DFT results

According to r²SCAN+rVV10, an Al(111)/RbSmO₂(0001) junction (remark: this method failed a lab check: work of separation) has a work of separation of 0.300 J/m². At the r²SCAN+rVV10 level, a Nb₃Sn(100)/Ba₂ZrS₄(001) junction (remark: this method failed a lab check: work of separation) shows a work of separation of 1.37 J/m². At the r²SCAN+rVV10 level, a HfTe₂(0001)/WSi₂(110) junction shows a work of separation of 0.861 J/m², a shortest distance across of 2.73 Å and a contact potential of 0.517 eV. At the r²SCAN+rVV10 level, a Na₄OI₂(001)/Sr₃BiN(100) junction shows a work of separation of 0.352 J/m², a shortest distance across of 2.64 Å and an interface dipole of 0.204 eV. At the r²SCAN+rVV10 level, a Sr₂Sn(100)/ZnGa₂S₄(100) junction shows a work of separation of 1.45 J/m², a shortest distance across of 2.97 Å and an interface dipole of -2.48 eV. At the r²SCAN+rVV10 level, a PbTe(100)/ScAlN₂(010) [wurtzite (10-10)] junction shows a work of separation of 0.990 J/m², a shortest distance across of 2.40 Å and an interface dipole of 1.37 eV. According to r²SCAN+rVV10, a MoSe₂(0001)/Bi₂O₃(010) junction has a work of separation of 0.267 J/m², a shortest distance across of 3.15 Å and an interface dipole of 0.198 eV. According to r²SCAN+rVV10, a Re(10-10)/SrAl₄O₇(100) junction (remark: this method failed a lab check: work of separation) has a work of separation of 1.50 J/m². According to r²SCAN+rVV10, P-3m1 HfS2(0001) on R-3 La4Ti3O12(0001) has a work of separation of 0.389 J/m², a shortest distance across of 3.14 Å and an interface dipole of 0.300 eV. According to r²SCAN+rVV10, a SrSiO₃(11-1)/rhombohedral GeTe(11-20) junction has a work of separation of 0.538 J/m², a shortest distance across of 1.93 Å and an interface dipole of -0.920 eV. At the r²SCAN+rVV10 level, a Ta₂Se₃(10-1)/cubic HfO₂(110) junction (remark: this method failed a lab check: work of separation) shows a work of separation of 0.808 J/m². According to r²SCAN+rVV10, a Cs₂S₃(110)/SnO₂(110) junction has a work of separation of 0.647 J/m², a shortest distance across of 2.70 Å and an interface dipole of -2.56 eV.